DFT results

gas-phase dissociation GaBr3(py) → GaBr2(py) + Br, py: pyridine
functional: B2GP-PLYP-D3(BJ)//ωB97X-D3(BJ)
remark: not checked against measurements
bond dissociation energy at 0 K: 3.89 eV

Ta3Sn (Pm-3n), r2SCAN structure
functional: DFT-PBEsol
mean Fermi velocity: 3.03 ×10⁵ m/s

oxygen interstitial (O_i) in amorphous In-Zn oxide with In:Zn = 1:1, at a site where it rests at charge 0 as a peroxide ion, with O bonded to Zn at 2.01 Å, Zn at 2.09 Å, In at 2.22 Å, and O bonded to In at 2.15 Å, In at 2.46 Å
functional: DFT-HSE06
remark: a learned potential made the glass; not checked against measurements, and a related check on crystals missed; one site in one model
transition level above valence band (0/-2): 1.21 eV

amorphous In-Ga-Zn oxide (In:Ga:Zn = 4:1:1), O atom (neighbours Ga at 1.85 Å (which has 5 O), In at 2.03 Å (4 O), In at 2.14 Å (6 O)), defect-free, quenched sample 2
functional: r2SCAN ΔSCF
remark: not checked against measurements; a learned potential made the glass
core-level O 1s binding-energy shift (relative to its element's mean in the defect-free film): 0.06 eV

electron-impact ion-pair formation from gas-phase MoSF4 giving MoF4⁺ and S⁻
functional: PBE0-D3(BJ)//ωB97X-D3(BJ)
remark: not checked against measurements
thermochemical threshold energy at 0 K: 11.05 eV

Ti3SiC2 (P63/mmc, #194), Ru diffusion by exchange with a vacancy, substituting for Si, as a complex with a vacant Si site
functional: optB86b-vdW on r2SCAN geometries
remark: not checked against measurements; a lower path may be missing; activation energies built on it missed their lab check
migration barrier (within the (001) plane): 0.73 eV
top of the highest hop in which the guest moves (above the lowest guest-vacancy pair): 0.36 eV

single Au atom adsorbed on free-standing pentagonal PdS2 monolayer
functional: DFT-HSE06
remark: such values missed their lab check
transition level above valence band (+1/0): 0.66 eV
transition level below conduction band (+1/0): 1.53 eV
transition level relative to the vacuum level (+1/0): -5.55 eV
transition level above valence band (0/-1): 1.49 eV
transition level below conduction band (0/-1): 0.70 eV
transition level relative to the vacuum level (0/-1): -4.72 eV

the reaction Ta(NH3)I3* → Ta(NH2)(HI)I2* on N-terminated ε-TaN(10-11)
functional: r2SCAN+rVV10//rev-vdW-DF2
remark: this method puts whole depositions too far uphill
reaction energy (each species adsorbed separately): 1.57 eV